Simulation summary

## β-InSe (P63/mmc)
r2SCAN+D3(BJ) results
cell volume per atom: 30 Å³/atom

## tetragonal LaY2ZrO (No. 123)
SCAN results
density of states within about 0.2 eV of the Fermi energy: 0.987 states/eV per atom

## beta-MoB, +1% biaxial strain parallel to (010), zero out-of-plane strain
r2SCAN results
remark: without LO-TO splitting
highest Γ-point phonon frequency: 663 cm⁻¹

## Y4Lu2WO12 (P-1)
PBEsol results
remark: doubtful
effective mass of electrons: 3.93 m₀

## monoclinic Sr2Ir2ZnCd3 (No. 6)
MACE-MPA-0 (machine-learned potential) results
ΔE_f: -0.2 eV per atom

## monoclinic ordered Sc0.25Al0.75N (No. 6), (100) in-plane biaxial strain of +2%
r2SCAN results
unit cell dimension a: 4.942 Å
unit-cell parameter b: 3.266 Å
lattice constant c: 5.724 Å
volumetric mass density: 3.270 g/cc
mean nearest-neighbor separation: 1.911 Å
shortest N nearest-neighbour distance: 1.857 Å

## rhombohedral HfZr2C2 (No. 166)
rVV10 results
remark: doubtful: it includes the strain energy of another functional's geometry
ΔE_f: -0.8 eV per atom

## tetragonal Ti3Mo2Al (No. 123)
PBEsol results
lowest ω_opt(Γ) (< 0 if imaginary): 100.7 cm⁻¹
ρ_ab (phonon-limited, 300 K): 21.50 μΩ·cm
phonon-induced electrical resistivity in the c direction at 300 K: 88.12 μΩ·cm
λ_e-ph: 0.802
electron mean free path (EMFP) at 300 K: 3.188 nm